ZrHfGe$_2$O$_8$ (No. 111) by HSE06 => crystal density 7.148 g/cm3, nearest-neighbor distance averaged over all atoms 1.924 angstrom, a-axis lattice constant 4.821 angstrom, unit cell dimension c 5.428 angstrom, average distance from the Ge site to its 4 nearest neighbors 1.893 angstrom
Pb3P2Se6 (P-3), -1% uniaxial strain along [1-100] by r2SCAN => calculated VBM–CBM gap 0.98 eV